{"compound": "3C-silicon carbide", "space_group": "F-43m, cubic", "system": "silicon on the carbon site (Si_C), 3C polytype, charge +1, spin 1/2, about Cs symmetry, nucleus: C with 4 Si at 1.85 to 1.90 Å, 3.18 Å from the atom with the most spin", "method": "DD-PBE0 on HSE06 geometries", "A_iso(¹³C) [MHz]": 8.04, "dipolar part of the ¹³C hyperfine interaction, (A∥ − A_iso)/2 [MHz]": 6.48, "net spin within the atom's Voronoi cell [electrons]": 0.058}
{"compound": "C", "space_group": "Fd-3m", "system": "Li on C's site, charge -2, spin 1/2, about C3v symmetry, nucleus: C with 4 C at 1.49 to 1.55 Å, 1.49 Å from the atom with the most spin, mean of 3 alike", "method": "r²SCAN on HSE06 geometries", "remark": "in a test radical the isotropic part was over 25% off the all-electron value", "A_iso(¹³C) [MHz]": -13.0, "dipolar part of the ¹³C hyperfine interaction, (A∥ − A_iso)/2 [MHz]": 1.44}